gas-phase protolysis Sb(N(CH3)2)3 + N2H4 → Sb(N(CH3)2)2(NH2NH) + HN(CH3)2
functional: PBE0-D3(BJ)//ωB97X-D3(BJ)
reaction enthalpy at 298 K: 1.3 kJ/mol